First-principles data

formula	space group	case	theory	remark	substitution energy [eV]
L12 MnPt3	Pm-3m	Pd substituting for Mn, 1 in 8	MS1	doubtful: it includes the strain energy of another functional's geometry	2.14
Hf₃S₃Se₇Ta₂	P3m1, trigonal	point defect Sb_Se (site 4 of 7), 1 in 21	rVV10	-	2.42